{"compound": "TeSe2", "space_group": "No. 96", "method": "r²SCAN", "calculated widest gap near the Fermi level [eV]": 0.676, "calculated gap between filled and empty levels [eV]": 0.676}
{"compound": "Cs2PdCl4", "space_group": "P4/mmm", "system": "neutral Cl vacancy, 28-atom cell", "method": "PBE", "mean outward shift of the defect site's first shell of neighbours [Å]": 0.186, "largest shift of a host atom [Å]": 0.312}
{"compound": "SnSi2", "space_group": "No. 119", "system": "point defect As_{Si} (next to 4 Si), 5% As doping", "method": "PBE", "lattice constant a [Å]": 4.167, "lattice constant c [Å]": 17.55, "mean distance from the doped site to its 4 nearest neighbours [Å]": 2.535, "change in volume per atom [%]": 0.890}
{"compound": "zinc blende cadmium telluride", "system": "(110) facet, t_film = 9.2 Å", "method": "revPBE+D3", "remark": "doubtful: it includes the strain energy of another functional's geometry", "surface energy [J/m²]": 0.40}
{"compound": "PdNiGe2", "space_group": "No. 31", "system": "(100) facet, t_film = 7.0 Å", "method": "PBEsol", "work function [eV]": 4.61}
{"compound": "Fe2Co2PdPtMnNi", "space_group": "No. 160", "method": "PBEsol", "density of states within about 0.4 eV of the Fermi level [states/eV per atom]": 1.176, "spin polarisation near the Fermi level [%]": -51.13, "largest spin moment on one atom [μB]": 3.417}
{"compound": "1T-ferrous chloride", "system": "2D form, 1 layer thick", "method": "LDA", "calculated band gap [eV]": 0.00}
{"compound": "hcp lanthanum", "method": "r²SCAN", "density of states within about 0.2 eV of the Fermi level [states/eV per atom]": 1.888, "mean Fermi velocity [10⁵ m/s]": 3.557}